When BaSnTeO6 in P-6c2 is calculated with DFT (r2SCAN), the ΔH_f is -2.0 eV per atom. When zinc metasilicate in Amm2, No. 38 (cell parameters taken from ZnGeO3) is calculated with HSE06+BSE, the E_b^exc of the direct-exciton ground state is 0.898 eV and the real part of the complex refractive index at 589 nm with excitonic effects is 1.737. In the lab, unstrained ZnSiO3 (amorphous) shows a refractive index of 1.65 (at 589 nm). We ran DFT-PBEsol on ZnHg6Te7 in R3m, No. 160 and found that its lowest q = 0 optical phonon frequency ν_opt (minus sign if imaginary) is 13.98 cm-1. We ran hybrid DFT (HSE06) on HPbSeCl in C2/m (+3% biaxial strain in the (001) plane) and found that its computed lowest direct bandgap is 2.552 eV.